Simulation summary

When trigonal SnHf2SSe5 (space group P3m1) is calculated with vdW-DF2, the enthalpy of formation is -1.04 eV per atom.
We ran GGA-PBEsol on monoclinic Al2CuAg3 (space group Pm) and found that its frequency of the lowest Γ-point optical mode (negative values denote imaginary frequencies) is 63.22 cm⁻¹, its λep is 0.323 and its electron mean free path (EMFP) at 300 K is 16.24 nm.
We ran DFT-LDA on orthorhombic Al2GaP2N (space group Imm2) and found that its polycrystalline longitudinal elastic wave velocity vl is 7.551 km s⁻¹, its polycrystalline transverse sound velocity is 4.126 km s⁻¹ and its Debye temperature from elastic constants is 538.3 K.
We ran rSCAN on monoclinic TiSi2O6 (space group C2) (remark: doubtful: it includes the strain energy of another functional's geometry) and found that its alloy formation enthalpy from the P3221 parent compounds SiO2 and TiO2 is 8.647 meV atom⁻¹.